Calculations on LiZnSH in R-3m, No. 166 with MS0 yield a hole conductivity effective mass (directional harmonic mean) of 0.666 m0.